First-principles data

## Ru (0001), bare, HfCl4 adsorbed on a full inhibitor layer of 2,2,6,6-tetramethyl-3,5-heptanedione (enol) (bound by Hthd → C11H19O2* + ½ H2; 1.9 per nm²), less one molecule per cell,, supercell area of 1.57 nm²
r2SCAN+rVV10 results
minimum interatomic distance between Cl of the adsorbed molecule and Ru of the substrate surface: 2.47 angstrom
minimum interatomic distance between Hf of the adsorbed molecule and Ru of the substrate surface: 2.57 angstrom
height of the precursor's Hf relative to the undisturbed layer's topmost non-H atom: -2.5 angstrom
net Bader charge of the adsorbed molecule: -0.40 e